Computed values

## beta-Si<sub>3</sub>N<sub>4</sub> (space group P6<sub>3</sub>/m), v<sub>N</sub>-Ti<sub>Si</sub> pair, charge -2, spin 1/2, on the N site with 3 Si at a mean 1.74 Å, about Cs symmetry, nucleus: Si with 4 N at 1.68 to 1.75 Å, 3.29 Å from the atom with the most spin
r²SCAN on HSE06 geometries results
integrated spin magnetization in the atom's Voronoi volume: 0.006 electrons

## one Cu atom on free-standing monolayer 1H-WSe2 with one Se vacancy in the upper face, where it lands from below
r²SCAN+rVV10 results
remark: this method missed its lab check
z coordinate relative to the sheet's mid-plane: -2.79 Å

## the first intermediate in the aqueous cleavage of the Si-O bond of Si(OSiH3)2(CH3)-OSiH3 (a cluster model of a low-k organosilicate) by HF with acetic acid, 3 further explicit waters, etchant at 1 mol/L, its parts already together, associative path; at this point: adduct
ωB97M-V/SMD//B3LYP-D4 results
Wiberg bond order (WBO) of the silicon–oxygen bond to the leaving group: 0.53
intrinsic atomic orbital (IAO) charge on the Si center: 1.78 e
intrinsic atomic orbital (IAO) charge of the departing oxygen: -1.01 e
Wiberg bond index of the newly formed Si–F bond: 0.37

## In-Ga-Zn oxide (amorphous, 1:3:6 metal atomic ratio), Zn atom (bonded to 4 O; 2.78 Å from the defect) (the higher in coupling of 2 such) at interstitial H (charge +1; as a hydroxyl; nearest metals Zn at 2.5 Å, In at 2.5 Å, Zn at 2.8 Å, In at 2.8 Å and Zn at 2.8 Å)
HSE06 on r²SCAN geometries results
remark: such values missed their lab check; a learned potential made the glass
C_Q (e²qQ/h) of ⁶⁷Zn: 38.7 MHz

## NbSi<sub>2</sub> (space group P6<sub>2</sub>22), Nb excess of 0.2 at.%
RPBE + transition-state theory with r²SCAN vibrations results
remark: the same calculation in r2SCAN missed its lab check on diffusion in compounds; a lower path may exist
activation energy for net-transport (non-tracer) diffusion of Si in the basal plane at 300 °C: 1.67 eV
common logarithm of the basal-plane net-transport diffusivity (not the tracer value) of silicon in cm²/s at 100 °C: -25.3
common logarithm of the basal-plane net-transport diffusivity (not the tracer value) of silicon in cm²/s at 300 °C: -17.4
common logarithm of the basal-plane net-transport diffusivity (not the tracer value) of silicon in cm²/s at 400 °C: -15.3

## wz-AlN with a cation-site Yb concentration of 8.33%, cell and ions relaxed to zero stress, single Al<sub>44</sub>Yb<sub>4</sub>N<sub>48</sub> SQS cell
r2SCAN results
longitudinal bulk acoustic wave velocity along the c axis, open circuit: 9.42 km s⁻¹

## monoclinic HfO<sub>2</sub> (space group P2<sub>1</sub>/c), point defect B<sub>Hf</sub>, most stable configuration of each charge state
r2SCAN results
remark: not checked against measurements
lowest diagonal component of the elastic dipole tensor in its principal axes, for charge state -1 and a Fermi level at the valence band edge (positive if it swells the crystal): -5.2 eV
intermediate principal double-force moment of the defect (elastic dipole, positive = expansive), charge -1, Fermi level at the top of the valence band: 2.4 eV
maximum eigenvalue of the elastic dipole tensor P<sub>ij</sub> for q = -1 and E<sub>F</sub> = E<sub>VBM</sub> (positive = expansive): 8.0 eV

## O vacancy near the Al<sub>2</sub>O<sub>3</sub>/Ga-terminated GaAs(001) interface, 2.5 Å into the amorphous Al2O3 from interface 1, the upper cation-terminated (001) face of GaAs against Al2O3, total charge +1, reaction: H in the O vacancy → the vacancy + H on a nearby anion
r²SCAN + harmonic transition-state theory results
remark: one path at one site in one model; may include a change elsewhere in the stack; only H's modes are counted; no tunnelling; not checked against measurements
forward kinetic isotope effect, k<sub>H</sub>/k<sub>D</sub>, at 125 °C: 2.0
forward kinetic isotope effect, k<sub>H</sub>/k<sub>D</sub>, at 400 °C: 1.7

## monolayer SnS<sub>2</sub> on monolayer ZrS<sub>2</sub> (parallel, AbC BcA stacking), stacking sequence read from the bottom up, capital letters denote anions, lattice-matched by strain
optB86b-vdW results
remark: not checked against measurements
electrostatic potential step Δφ across the slab (vacuum above minus below): -65.4 mV
interlayer shear phonon frequency with the layers treated as rigid: 14.8 cm-1
interlayer breathing mode frequency in the rigid-layer approximation: 35.8 cm-1

## clean Ru(0001) surface, band of the antisymmetric N-C stretch of CH3 bonded to N (mixed with the rock of CH3 bonded to N; skeletal bend at Ru bonded to N and 9 Ru; one mode per cell) at the reacting site before the step NMe2* + H* → HNMe2 (earlier: HNMe2 dissociates at a bond to H), cell area 1.0 nm²
r²SCAN+rVV10 results
d<sub>avg</sub> of the bonds involved in the stretching mode: 1.463 Å
longitudinal Cartesian force constant between the bonded atoms: 18.4 eV/Å²
relative contribution of the named vibration to the band: 37 %

## wz-Al<sub>0.83</sub>Sc<sub>0.17</sub>N with a cation-site Y concentration of 2.08%, cell and ions relaxed to zero stress, single Al<sub>39</sub>Sc<sub>8</sub>YN<sub>48</sub> SQS cell
r2SCAN results
remark: the same calculation in r2SCAN+rVV10 missed its lab check
in-plane optical dielectric constant (perpendicular to c): 4.65
electronic contribution-only relative permittivity ε<sub>∞</sub>,33, 3 ∥ c: 4.84

## regular Ge–Ge pair bond in the near-interface region of GeO<sub>2</sub> on Ge(001), 1.1 Å into the Ge from interface 1, total charge 0, reaction: Ge-Ge + HF → Ge-F + H-Ge
r2SCAN results
remark: one path at one site in one model; more than one step, with one saddle converged; not checked against measurements
activation barrier in the forward direction: 2.47 eV
reverse energy barrier: 1.21 eV